DFT results

We ran optB86b-vdW on Na (Im-3m) and found that its compressional wave velocity v_p is 3.29 km s⁻¹, its transverse sound velocity v_t is 1.57 km s⁻¹ and its characteristic Debye temperature Θ is 144 K. Experimentally, it has a longitudinal speed of sound of 3.31 km/s (293 K), a transverse speed of sound of 1620 m/s, or 1.62 km/s (at 12 MHz) and a Debye temperature of 157 K (single crystal, crystalline state).